First-principles data

crystal; case; functional; MBO(H–Si) for the additional bond between reactants 1 and 2; overall charge on the first reactant's atoms by Hirshfeld (stockholder) partitioning [e]
the product complex of the gas-phase ligand exchange ZrH3F + SiH4 → ZrH4 + SiH3F; singlet; ωB97X-D3(BJ); 0.48; -0.08